Zr₂TiC₂ (#164) by r2SCAN+rVV10 => G-modulus 56 GPa, tensile modulus 150 GPa